zirconium vanadium sulfide (ZrVS₄) (Cm) by r2SCAN+D3(BJ) -> mean distance between the vanadium site and the 6 closest atoms 2.406 Å
HfSe₂I₂ (C2/m) by r2SCAN+D3(BJ) -> atomic volume 32.3 Å^3/atom